DFT results

compound; theory; remark; through-sheet diffusion barrier from where the atom lands [eV]
one Ca atom on free-standing monolayer 1T-HfS2 with two S vacancies, one in each face and as close as they can be; rev-vdW-DF2 on r2SCAN+rVV10 geometries; not checked against measurements; 1.80